Sn3PoSe8 [R-3m] by r2SCAN+rVV10 -> volume 28 Å³/atom